the coherent interface of Al(111) with Ti-terminated TiN(111) (periodic interface cell with 1:1 surface cells, 0° between the lattices, TiN strain -5.6% × -5.6%) was studied in RPBE (remark: not checked against measurements; an idealized interface; the partner is strained, as a thick film wouldn't be), where its work of cleaving inside the Al, leaving its interfacial layer attached equals 1.64 J/m².